DFT results

compound & case & theory & remark & result \\
\hline
amorphous HfO2 with 6.7 OH/nm² & HfCl4 adsorbed on a full inhibitor layer of FC6H4NH2 (bound by FC6H4NH2 + OH* → C6H5NF* + H2O; 3.3 per nm²), 10 Pa gas pressure, 1.19 nm² cell & transition-state theory on HSE06-D3(BJ)//r²SCAN+rVV10 & not checked against measurements; it binds more strongly between the inhibitors; one patch of a glass that a learned potential made; rates may be too high at low temperature; with estimated vibrations & common logarithm of the fraction of sites occupied by the intact molecule at equilibrium at 250 °C, disregarding reactions -7.3 \\
clean Cu(111) surface & (cyclopentadienyl)tris(dimethylamido)hafnium adsorbed on a full inhibitor layer of thiophene (bound by thiophene → C4H3S* + ½ H2; 4.7 per nm²), less one molecule per cell,, 10 Pa gas pressure, 1.48 nm² cell & transition-state theory on optB88-vdW//r²SCAN+rVV10 & not checked against measurements; the inhibitors move aside, over an unknown barrier; with estimated vibrations & common logarithm of the fraction of sites occupied by the intact molecule at equilibrium at 250 °C, disregarding reactions -7.3 \\
non-crystalline Si3N4 with 4.3 surface NH2 and 4.3 surface NH per square nanometer & tris(acetylacetonato)iridium adsorbed, 10 Pa gas pressure, 2.33 nm² cell & transition-state theory on r²SCAN+rVV10 & not checked against measurements; one patch of a glass that a learned potential made; the slab has a lower form & common logarithm of the fraction of sites occupied by the intact molecule at equilibrium at 250 °C, disregarding reactions -5.9 \\
bare W(110) & bis(cyclopentadienyl)dihydridomolybdenum adsorbed on a full inhibitor layer of aniline (bound by aniline → C6H6N* + ½ H2; 2.7 per nm²), 1.48 nm² cell, gas at 10 Pa & transition-state theory on rev-vdW-DF2//r²SCAN+rVV10 & not checked against measurements; with estimated vibrations & common logarithm of the fraction of sites occupied by the intact molecule at equilibrium at 250 °C, disregarding reactions -6.3 \\
methylated a-SiO2 slab modeling SiOCH, bearing 2.8 Si-CH3 groups and 1.4 OH groups per nm² & trihydrido(trimethylamine)aluminium adsorbed on a full inhibitor layer of (dimethylamino)trimethylsilane (bound by SiMe3(NMe2) + H* → SiC3H9* + C2H7N; 0.7 per nm²), 10 Pa gas pressure, 1.45 nm² cell & transition-state theory on ωB97M-V//r²SCAN+rVV10 & not checked against measurements; one patch of a glass that a learned potential made; the slab may have a lower form; with estimated vibrations & common logarithm of the fraction of sites occupied by the intact molecule at equilibrium at 250 °C, disregarding reactions -7.4 \\
hydroxylated hexagonal La2O3(0001), with 10.0 OH per nm² & tricarbonyl(trimethylenemethane)ruthenium adsorbed, 1.20 nm² cell, gas at 10 Pa & transition-state theory on rev-vdW-DF2//r²SCAN+rVV10 & not checked against measurements; includes a rearrangement of the surface; the slab has a lower form; the surface has many forms, and lower ones may exist & common logarithm of the fraction of sites occupied by the intact molecule at equilibrium at 250 °C, disregarding reactions -8.4 \\
bare TiN(100) surface & tricarbonyl(trimethylenemethane)ruthenium adsorbed on a full inhibitor layer of dichlorodimethylsilane (bound by SiMe2Cl2 → SiC2H6Cl* + Cl*; 1.7 per nm²), less one molecule per cell,, 10 Pa gas pressure, 1.78 nm² cell & transition-state theory on rev-vdW-DF2//r²SCAN+rVV10 & not checked against measurements; its electronic state is in doubt; with estimated vibrations & common logarithm of the fraction of sites occupied by the intact molecule at equilibrium at 250 °C, disregarding reactions -6.4 \\
bare Ru(0001) & tricarbonyl(trimethylenemethane)ruthenium adsorbed on a full inhibitor layer of benzoic acid (bound by PhCOOH → C7H5O2* + ½ H2; 1.9 per nm²), less one molecule per cell,, 1.57 nm² cell, gas at 10 Pa & transition-state theory on rev-vdW-DF2//r²SCAN+rVV10 & not checked against measurements; with estimated vibrations & common logarithm of the fraction of sites occupied by the intact molecule at equilibrium at 250 °C, disregarding reactions 0.0 \\
clean Mo(110) surface & Mo(CO)6 adsorbed on a full inhibitor layer of 3-hexyne (bound by hexyne → C6H9* + ½ H2; 3.3 per nm²), 10 Pa gas pressure, 1.54 nm² cell & transition-state theory on rev-vdW-DF2//r²SCAN+rVV10 & not checked against measurements; with estimated vibrations & common logarithm of the fraction of sites occupied by the intact molecule at equilibrium at 250 °C, disregarding reactions -9.6 \\
amorphous MoO3 with 4.1 OH/nm² (model of the native oxide on Mo) & (2,4-dimethylpentadienyl)(ethylcyclopentadienyl)ruthenium adsorbed, 10 Pa gas pressure, 1.46 nm² cell & transition-state theory on optB88-vdW//r²SCAN+rVV10 & not checked against measurements; an electron probably moves on adsorption; its electronic state is in doubt; one patch of a glass that a learned potential made; the adsorbed molecule is an ion & common logarithm of the fraction of sites occupied by the intact molecule at equilibrium at 250 °C, disregarding reactions 0.0 \\
Si0.5Ge0.5(100)-(2×1), with one H on each dimer atom & (cyclopentadienyl)tris(dimethylamido)hafnium adsorbed, 1.22 nm² cell, gas at 10 Pa & transition-state theory on HSE06-D3(BJ)//r²SCAN+rVV10 & not checked against measurements; one random arrangement of the alloy & common logarithm of the fraction of sites occupied by the intact molecule at equilibrium at 250 °C, disregarding reactions -7.9 \\
bare NiAl(110) surface & MoO2Cl2 adsorbed on a full inhibitor layer of butanethiol (bound by BuSH → C4H9S* + ½ H2; 6.5 per nm²), less one molecule per cell,, 10 Pa gas pressure, 0.92 nm² cell & transition-state theory on rev-vdW-DF2//r²SCAN+rVV10 & not checked against measurements; it binds more strongly between the inhibitors; the adsorbed precursor is ionized, so this holds only at about one per cell; the reference layer relaxed to a lower form; with estimated vibrations & common logarithm of the fraction of sites occupied by the intact molecule at equilibrium at 400 °C, disregarding reactions -7.7 \\